Simulation summary

[r²SCAN+rVV10] vitreous SnO2, one He atom, at one cell's bottleneck, in a ring of 5 Sn and 5 O atoms, centred 1.44 Å from the nearest atom of the undisturbed glass, closest contact He to O 1.98 Å (remark: not checked against measurements; a learned potential made the glass): overall permeation barrier along the optimal minimum-energy path (MEP) through the glass, referenced to the isolated gas species = 1.67 eV, percolation barrier for diffusion through the glass, measured from the deepest site = 1.70 eV, permeation-barrier zero-point correction ΔE_ZPE = 0.08 eV
[HSE06 on r²SCAN geometries] amorphous 3:1:2 indium-gallium-zinc oxide, O atom (bonded to 2 In and 2 Zn; to 2 In and 1 Zn without the defect; 2.86 Å from the defect) at an O vacancy holding one H (charge -1; as H on metal; the missing O was bonded to 1 In, 1 Ga and 2 Zn; nearest metals Ga at 2.0 Å, Zn at 2.1 Å, Zn at 2.1 Å, In at 2.5 Å and Ga at 3.3 Å) (remark: such values missed their lab check; a learned potential made the glass; it may ionize in a larger cell; metals trap two of the electrons, and in HSE06 such forms are almost never as stable as charge +1): NQCC C_Q for ¹⁷O = 2.48 MHz
[LDA] CaHfO3 (perovskite), (001) film, 0% epitaxial strain, P21/m phase, pseudocubic a ≤ b, monodomain, at constant strain and T = 0 K (remark: not checked against measurements; functionals give different space groups): total (electronic + ionic) dielectric constant along a = 39.3, static dielectric constant along b = 23.6
[r2SCAN] wurtzite CdSe (P63mc) with Al on 1.39% of the Cd sites (2.4×10²⁰ cm⁻³), periodic array of neutral dopants, at the undoped r2SCAN+rVV10 lattice, no spin-orbit coupling (remark: not checked against measurements): Fermi energy E_F above the conduction-band minimum (CBM) = 0.808 eV
[RPBE on r²SCAN geometries] an extra Pd atom in amorphous W50Si20N30, relaxed from the largest voids, mean over sites (remark: not checked against measurements; a learned potential made the glass): solution energy relative to bulk Pd = 0.12 eV
[r²SCAN with semicore states] a-In-Ga-O (cation ratio In:Ga = 3:1), In atom (bonded to 5 O at 2.08 to 2.28 Å), sample 5, generated by quenching, no defect introduced (remark: such values missed their lab check, which had only other elements; a learned potential made the glass): indium-115 quadrupolar coupling C_Q = 158 MHz
[LDA] GaN with dual cation substitution by Zn (4.17%) and Ge (4.17%) in the layered-hexagonal (h-BN-type) phase, layers held planar, zero external stress, random alloy modelled by one Ga44Zn2Ge2N48 SQS (remark: not checked against measurements): ΔE relative to wurtzite = 475.3 meV per formula unit
[RPBE//rev-vdW-DF2] Al(CH3CH(CH2)CH3)3 adsorbed on Al-terminated RuAl(100) precovered with 22.3 Ru per nm², simulation cell of 1.61 nm² in the surface plane (remark: the same calculation in rev-vdW-DF2 missed its lab check on clean surfaces; a bond is so stretched that an adsorbate may be little more than its pieces; an adsorbed state may be short-lived; it may split as it lands; the search may have missed a lower arrangement of the layer): E_ad (negative = bound) = -1.44 eV, ΔE_ads relative to the clean surface (positive = weaker adsorption) = -1.64 eV
[ωB97M-V//ωB97X-D3(BJ)] gas-phase protolysis Pt(CH3)2(cod) + HN(CH3)2 → Pt(N(CH3)2)(CH3)(cod) + CH4, cod: 1,5-cyclooctadiene (remark: this method missed its lab check on activation energies): activation enthalpy at 298 K relative to the separated reactants on the singlet surface = 154.5 kJ mol⁻¹
[r²SCAN with half a core hole] a-Ga-Zn-O (cation ratio Ga:Zn = 1:1), O atom (neighbours Ga at 1.84 Å (which has 4 O), Zn at 1.90 Å (4 O), Zn at 1.96 Å (4 O)), quenched structure 5, no defects, broadening of 1 eV, energy axis shifted so the ZnO peak matches experiment (remark: not checked against measurements; a learned potential made the glass): X-ray absorption cross-section σ at O K-edge peak 1 of 3 = 1.15 Mb, oxygen K-edge photoabsorption cross section at peak 2 of 3 = 1.28 Mb, O K-edge absorption cross section at the 3rd of 3 peaks = 0.51 Mb
[r²SCAN+rVV10] (NH2 + H)/AlN(10-10) at full coverage (one NH2 atop each surface Al, one H atop each surface N), band of the torsion of NH2 bonded to Al (mixed with the wag of NH2 bonded to Al; rock of NH2 bonded to Al; one mode per cell) at the reacting site before the step N-H* + HfCl4 → N-HfCl3* + HCl, lateral cell size 0.9 nm² (remark: not checked against measurements; less sure, as it couples to atoms that were held): IR band intensity per simulation cell (electric field along the surface normal) = 15 km/mol
[RPBE] α-Co, vacancy-assisted diffusion of substitutional Re on Co sites, path: the lowest for long-range travel (remark: a rival form or path lies close; this method missed its lab check): E_m(ΔV/V_0 = -1.5%, hydrostatic strain) = 0.867 eV, E_m(ΔV/V_0 = +1.5%, hydrostatic strain) = 0.786 eV, hopping barrier for (001) biaxial strain of -2% = 0.879 eV, hopping barrier for (001) biaxial strain of +2% = 0.753 eV, activation energy for migration in the most favorable orientation, uniaxially stressed along [100] to -1% strain = 0.788 eV, activation energy for migration in the most favorable orientation, uniaxially stressed along [100] to +1% strain = 0.792 eV
[r²SCAN with half a core hole] amorphous Ga-Zn oxide (Ga:Zn = 5:1), O atom (neighbours Ga at 1.87 Å (which has 4 O), Ga at 1.91 Å (4 O), Ga at 1.93 Å (4 O); 1.81 Å from the defect) at an O vacancy (charge +2; the missing O was bonded to 2 Ga and 2 Zn; nearest metals Ga at 2.2 Å, Ga at 2.4 Å, Zn at 2.5 Å, Zn at 2.7 Å and Ga at 3.0 Å), 1 eV broadening, energy scale calibrated to ZnO's measured peak (remark: not checked against measurements; a learned potential made the glass; includes a lasting rearrangement of the glass): X-ray absorption cross-section σ at O K-edge peak 1 of 2 = 1.26 Mb, oxygen K-edge photoabsorption cross section at peak 2 of 2 = 1.14 Mb
[r²SCAN+rVV10] vitreous LaAlO3, reaction La-O + H2 → La-H + H-O of one molecule with one La-O bond, reaction at one typical 2.64 Å bond, where the attacked La has 7 O ligands and the departing O binds 2 Al and 1 La at 92° and 113° to that bond (remark: a learned potential made the glass; other bonds change too): zero-point contribution to the precursor-state energy (referenced to the gas-phase molecule and pristine glass) = 0.14 eV
[PBEsol on HSE06 geometries] 4H-SiC, Pt at an interstitial site (Pt_{i}), 4H polytype, charge -1, spin 1/2, about C1 symmetry, nucleus: Si with 2 C at 1.81 to 1.85 Å, 1 Pt at 2.13 Å and 2 Si at 2.54 to 2.57 Å, with the most spin (remark: the isotropic part lacks core polarization): isotropic hyperfine constant a(²⁹Si) = -279 MHz, anisotropic part b of the silicon-29 hyperfine interaction (where A∥ = a + 2b) = -35.3 MHz
[HSE06 at r²SCAN's lattice] hexagonal La2O3, Sr-Si pair (Sr_{La}–Si_{La}), charge 0, C1 but nearly Cs symmetry, local vibrational mode: the 3rd highest of 4, mainly a stretch of O-Si (remark: its lab check passed, but had no case like this): mode frequency (harmonic) = 819 cm-1
[HISS] regular Si-Si bond + N, near the SiO2/Si0.75Ge0.25(001) interface (Si0.75Ge0.25 strained to Si), depth in Si0.75Ge0.25 = 1.6 Å, relative to interface 1 (remark: one site in one model; shallow levels aren't counted; the defect moves or rebonds away from this site; its rebonding leaves an atom further out short of a bond): stable defect charge at E_F − E_V = 0, with E_V that of Si0.75Ge0.25 = 1 e, equilibrium charge state with E_F at the conduction band edge of Si0.75Ge0.25 = -1 e
[PBEsol on HSE06 geometries] monoclinic HfO2 (P21/c), Sn-Nb pair (Sn_{Hf}–Nb_{Hf}), charge 0, spin 1/2, about C1 symmetry, nucleus: Nb with 7 O at 1.98 to 2.27 Å, part of the defect and with the most spin (remark: not checked against measurements): ⁹³Nb quadrupole coupling constant e²Qq/h = 103 MHz
[rev-vdW-DF2] Rh(CH2CHCH2)(CO)2* dissociation to Rh(CH2CHCH2)(CO)* + CO* on Rh-precovered RhAl(110) (Al/Rh termination, 15.8 Rh adatoms nm⁻²), simulation cell of 1.01 nm² in the surface plane: Rh-C bond length in the transition state (breaking bond) = 2.98 angstrom, magnitude of the imaginary frequency at the transition state in the rigid-slab approximation = 54 cm-1, transition-state net Bader charge of the adsorbate = -0.17 e, ZPVE correction to the forward barrier height = -0.02 eV
[HSE06+D3(BJ)] W vacancy near the interface of amorphous HfO2 on monolayer WS2, 3.1 Å into the 2D WS2 monolayer from interface 2, 6 S nearest neighbours (remark: one site in one model; the carrier is trapped on other atoms nearby; this method missed its lab check): effective correlation energy U_eff at charge state -1 = 0.58 eV, effective correlation energy U_eff at charge state -2 = 0.52 eV
[PBEsol] isolated Co adatom on Ru(0001) whose top layer contains Bi at a fraction of 1/4 (remark: the adatom is metastable, as it's lower once it enters or rearranges the surface; the clean slab's structure differs between functionals; the added element's arrangement is assumed): shortest interatomic distance to Ru at the equilibrium adsorption site (lowest in energy) = 2.33 angstrom, vertical adatom height in the most favourable adsorption site, referenced to the clean surface's outermost atom = 0.68 angstrom, QTAIM (Bader) charge at the minimum-energy site = 0.02 e, magnitude of the adatom's Hirshfeld magnetic moment (spin only) at the lowest-energy site = 1.57 μB
[r²SCAN+rVV10] perovskite SrHfO3 with 1 In_Hf and 1 Ta_Hf substitutions in 8 formula units, stress-free P-1 structure, most stable ordering found, pseudocubic frame with a ≤ b ≤ c (remark: this method missed its lab check): soft-mode frequency ω_s in the a direction = 133 cm-1, soft TO mode frequency for E ∥ b = 137 cm-1, c-axis soft-mode frequency = 137 cm-1, fractional soft-mode contribution to ε_ion along a = 0.20, b-axis soft-mode contribution normalized to the b-axis ionic dielectric constant = 0.10, relative weight of the soft mode in the phonon part of the permittivity (E ∥ c) = 0.11
[r²SCAN+rVV10] vitreous TiSi2O6, reaction Si-O + NH3 → Si-NH2 + H-O of one molecule with one Si-O bond, single site picked for low TS energy, d(Si–O) = 1.64 Å, attacked Si coordination 4 O, leaving O coordination 1 Si + 1 Ti, ∠Si–O–Ti = 140° (remark: this method missed its lab check on reaction energies; a learned potential made the glass; the search is unsure in glasses with a metal): change in Gibbs free energy on reaction at 1 bar per gaseous species and 25 °C = -0.20 eV, change in Gibbs free energy on reaction at 1 bar per gaseous species and 400 °C = 0.40 eV, change in Gibbs free energy on reaction at 1 bar per gaseous species and 900 °C = 1.16 eV
[PBEsol] amorphous InGaZnO4 with a surface OH density of 6.9 nm⁻², band of the umbrella of CH3 bonded to C (mixed with the bend of CH bonded to two C and O; 2 modes per cell) at the reacting site after the step O-AlMe(OiPr)* + H2O → O-Al(OH)(OiPr)* + CH4 (earlier: AlMe2(OiPr) monomer binds at O-H and loses Me as CH4), lateral cell size 1.2 nm² (remark: not checked against measurements; one small patch, and a learned potential made the glass; the product may have lower forms; rough, from few k-points): IR band intensity per simulation cell (sum over both field directions parallel to the surface) = 54 km/mol
[r²SCAN+rVV10] hydroxylated α-Al2O3(1-102), with 4.1 terminal OH and 4.1 bridging OH per nm², after replacing 5.8 OH per nm² by Br, lateral cell area of 1.22 nm² (remark: a rebuilt layer, which a real surface needn't reach; the starting surface has a lower form): initial mean Bader charge of surface Al later bonded to 1 added Br = 2.59 e, Q_Bader (mean, after modification) of surface Al bonded to 1 added Br = 2.56 e, average initial length of the Al–O back bonds left unbroken by the modification, for surface Al atoms that bond to 1 added Br = 1.907 angstrom, avg. Al-O back bond length, modified surface, intact bonds, surface Al with 1 added Br = 1.928 angstrom
[binary-encounter-Bethe (BEB) theory on G0W0 levels//ωB97X-D3(BJ)] gaseous Ni(CO)2(NCMe), name: (acetonitrile)dicarbonylnickel (remark: not checked against measurements): electron-impact ionization rate constant (Maxwellian EEDF, T_e = 2 eV) = 5.1e-16 m³/s, electron-impact ionization rate constant (Maxwellian EEDF, T_e = 3 eV) = 3.3e-15 m³/s, electron-impact ionization rate constant (Maxwellian EEDF, T_e = 5 eV) = 1.9e-14 m³/s, electron-impact ionization rate constant (Maxwellian EEDF, T_e = 10 eV) = 1e-13 m³/s
[rev-vdW-DF2] inward diffusion of N at the Nb(110) surface, 1.6 N atoms/nm², from its most stable site on the surface to that up to 2.15 Å deep (remark: this method missed its lab check): overall ΔE‡ (no ZPE correction) = 1.25 eV, ZPE-corrected barrier minus uncorrected barrier = -0.02 eV, preexponential factor A at 300 °C = 6.5e+12 s⁻¹
[binary-encounter-Bethe (BEB) theory on G0W0 levels//ωB97X-D3(BJ)] gaseous BiBr2, name: bismuth dibromide (remark: not checked against measurements): total electron impact ionisation cross-section at 10 eV = 0.305 Å², total electron impact ionisation cross-section at 12 eV = 1.46 Å², total electron impact ionisation cross-section at 15 eV = 4.28 Å², total electron impact ionisation cross-section at 20 eV = 7.83 Å², total electron impact ionisation cross-section at 30 eV = 11.8 Å², total electron impact ionisation cross-section at 50 eV = 14.0 Å²
[RPBE//rev-vdW-DF2] the reaction Ir(CH2CHCHCH2)(Cp)* → Ir(CH2CHCHCH2)* + (Cp)* on Ir(211) precovered with 5.5 H per nm², 1.82 nm² cell (remark: the barrier may be far too high, as the path may not begin at the reactant's lowest pose; the clean surface was searched harder than the layer; DFT didn't follow the whole path; the clean surface's value is doubtful; it binds differently on the clean surface): change in transition-state energy from the clean surface, with both energies relative to the gas = 2.62 eV
[r²SCAN on r²SCAN+rVV10 geometries] a free-standing (101) film of 3 cation layers cut from tetragonal (P42/nmc) Hf0.5Zr0.5O2, indexed on a 3.6 × 3.6 × 5.2 Å cell, Hf and Zr in alternate planes, with 4 H2O taken up on each face per 45 Å² cell (remark: the same calculation in r2SCAN+rVV10 missed its lab check; the bare film is only metastable; it may have no barrier to the lower form; only metastable): binding energy per adsorbed H2O relative to the pristine film (negative for favorable binding) = -1.124 eV
[PBEsol on rescaled r²SCAN geometries (VASP)] CdSe (P63mc), Br on Se's site at the I2 stacking fault on (0001), charge +1 (remark: not checked against measurements; uncertain by about 0.01 eV from the potential step across the fault): dopant segregation energy at the site closest to the fault plane, taken from the side of the polar fault with the lower dopant energy, negative values meaning segregation is favored = 0.025 eV, dopant segregation energy at the most favorable site near the fault, taken from the side of the polar fault with the lower dopant energy, negative values meaning segregation is favored = 0.003 eV
[HISS] hafnon (HfSiO4), Hf-site Cu (Cu_{Hf}), net magnetization 1 μB (q = -2), 0 μB (q = -3) (remark: such values missed their lab check): 0 K emission peak width (FWHM) for capture of a CBM electron by the -2 charge state = 0.56 eV, FWHM at 0 K of the luminescence from hole capture by a centre of charge -3 = 0.57 eV